First-principles data

crystal  space group  case  method  cell volume per atom [A^3/atom]
Al2SbP  I-42d, No. 122  pressurized to 2 GPa  PET-OMat-S+D3(BJ) (machine-learned potential)  24.7